First-principles data

When Sb3Se8 in R-3 is calculated with GGA-PBEsol, the density of states within about 0.4 eV of the Fermi level is 0.378 states/eV per atom.
When Pd substituting for Ni in NiRu3Al4 in Im-3m (1 in 4) is calculated with r²SCAN (remark: doubtful), the density of states within about 0.4 eV of the Fermi level is 0.480 states/eV per atom.
When the point defect Co_{Ni} in Fe2PtNi in P4/mmm (with 25% cobalt) is calculated with GGA-PBEsol, the density of states within about 0.4 eV of the Fermi level is 0.828 states/eV per atom, the spin polarisation near the Fermi level is -35.01 %, the net spin moment of the cell is 26.76 μB and the largest spin moment on one atom is 2.759 μB.
We ran GGA-PBE on the point defect In_{Si} (site 4 of 4) in Ir2PtPdSi4 in Pm (with 12.5% indium) and found that its density of states within about 0.4 eV of the Fermi level is 0.181 states/eV per atom.
When a nanosheet of TaMoTeSe3 is calculated with PBEsol+SOC (remark: doubtful), the density of states within about 0.4 eV of the Fermi level is 0.526 states/eV per atom.
We ran GGA-PBE on TiCoSi in P-62m and found that its density of states within about 0.4 eV of the Fermi level is 0.734 states/eV per atom.
When a neutral O interstitial in PbRu3O8 in Cmmm (24-atom cell) is calculated with GGA-PBE, the density of states within about 0.4 eV of the Fermi level is 0.627 states/eV per atom.
When Ba3Sn2RuO9 in P-3m1 is calculated with GGA-PBEsol (remark: doubtful), the density of states within about 0.4 eV of the Fermi level is 0.256 states/eV per atom, the spin polarisation near the Fermi level is -79.43 % and the largest spin moment on one atom is 1.348 μB.
We ran GGA-PBE on Ru (ruthenium) in Im-3m and found that its density of states within about 0.4 eV of the Fermi level is 1.991 states/eV per atom, its elastic constant C11 is 48.91 GPa, its elastic constant C12 is 397.5 GPa and its elastic constant C44 is 172.0 GPa.
When the point defect Ge_{Si} in YIr2Si2 in I4/mmm (1/10 substitution) is calculated with GGA-PBEsol, the density of states within about 0.4 eV of the Fermi level is 0.327 states/eV per atom.
When RuCo3Si4 in R3 is calculated with GGA-PBE, the density of states within about 0.4 eV of the Fermi level is 0.513 states/eV per atom, the spin polarisation near the Fermi level is -27.50 % and the largest spin moment on one atom is 0.298 μB.
We ran r²SCAN on the point defect V_{Se}⁰ in PdSe2 (palladium diselenide) in Pbca (24-atom supercell) and found that its density of states within about 0.4 eV of the Fermi level is 0.570 states/eV per atom.
We ran LDA on SnGe4C in P3m1 and found that its density of states within about 0.4 eV of the Fermi level is 0.147 states/eV per atom.
We ran RPBE on the point defect V_{W}⁰ in Nb2WCN2 in P3m1 (24-atom supercell) and found that its density of states within about 0.4 eV of the Fermi level is 0.363 states/eV per atom.
We ran GGA-PBEsol on a neutral Sr vacancy in SrMg4Ti in P-6m2 (36-atom cell) and found that its density of states within about 0.4 eV of the Fermi level is 0.869 states/eV per atom, its spin polarisation near the Fermi level is -5.80 %, its net spin moment of the cell is 6.371 μB and its largest spin moment on one atom is 0.953 μB.
We ran LDA on CdGePAs in R3m and found that its density of states within about 0.4 eV of the Fermi level is 0.357 states/eV per atom.
We ran GGA-PBEsol on a neutral Ta-on-Sn antisite in Ta6SnPb in Pm-3 (32-atom cell) (remark: doubtful: the average over energy may be far from the value at the Fermi level itself, and can even change the other way) and found that its density of states within about 0.4 eV of the Fermi level is 0.851 states/eV per atom.
We ran PBE+D3(BJ) on S substituting for P in Al2NP in R-3m (1 in 7) and found that its density of states within about 0.4 eV of the Fermi level is 0.186 states/eV per atom.
We ran LDA on NbMoW2Se8 in Pmm2 and found that its density of states within about 0.4 eV of the Fermi level is 0.262 states/eV per atom and its energy of mixing from NbMo3Se8 and NbW3Se8 in the Pmm2 structure is -0.827 meV/atom.
We ran GGA-PBE on rock-salt yttrium antimonide in Fm-3m and found that its density of states within about 0.4 eV of the Fermi level is 0.162 states/eV per atom.
We ran GGA-PBEsol on Sc2Ni2In in P4/mbm (remark: doubtful: the average over energy may be far from the value at the Fermi level itself, and can even change the other way) and found that its density of states within about 0.4 eV of the Fermi level is 0.735 states/eV per atom.
We ran GGA-PBEsol on the point defect N_{O} (5-fold site) in post-perovskite calcium iridate (1/18 substitution) and found that its density of states within about 0.4 eV of the Fermi level is 0.487 states/eV per atom, its spin polarisation near the Fermi level is -3.59 %, its net spin moment of the cell is 1.855 μB and its largest spin moment on one atom is 0.257 μB.
When a neutral Ag vacancy in PtAg3 in Pm-3m (32-atom cell) is calculated with GGA-PBEsol, the density of states within about 0.4 eV of the Fermi level is 0.348 states/eV per atom.
We ran LDA on Nb2W2S5Se3 in P3m1 (remark: doubtful) and found that its density of states within about 0.4 eV of the Fermi level is 0.371 states/eV per atom.
When the point defect H_{N} (next to 1 Hf and 5 Zr) in HfZr2N3 in I4/mmm (1/15 substitution) is calculated with r²SCAN, the density of states within about 0.4 eV of the Fermi level is 0.300 states/eV per atom.
When BaSrPt2Sb6 in C2 is calculated with GGA-PBEsol, the density of states within about 0.4 eV of the Fermi level is 0.455 states/eV per atom.
When Ru substituting for Co in CsCl-type CoSi in Pm-3m (1 in 16) is calculated with GGA-PBE (remark: doubtful: the average over energy may be far from the value at the Fermi level itself, and can even change the other way), the density of states within about 0.4 eV of the Fermi level is 0.616 states/eV per atom and the spin polarisation near the Fermi level is -31.07 %.
When the point defect Ge_{Sb} in gray antimony (Sb) (1/32 substitution) is calculated with rSCAN (remark: doubtful), the density of states within about 0.4 eV of the Fermi level is 0.150 states/eV per atom.
We ran GGA-PBE on the point defect Sn_{Ti} (next to 1 C and 5 N) in Hf2Ti6CN7 in I4/mmm (1/12 substitution) and found that its density of states within about 0.4 eV of the Fermi level is 0.403 states/eV per atom.
We ran GGA-PBE on a neutral W-on-Ta antisite in Ta2NbWAl12 in Pmmm (32-atom cell) and found that its density of states within about 0.4 eV of the Fermi level is 0.292 states/eV per atom.
We ran r²SCAN on a neutral Bi vacancy (site 2 of 3) in PtBi2 in P31m (27-atom cell) and found that its density of states within about 0.4 eV of the Fermi level is 0.426 states/eV per atom.
We ran GGA-PBEsol on a nanosheet of GeIn2Te4 and found that its density of states within about 0.4 eV of the Fermi level is 0.284 states/eV per atom.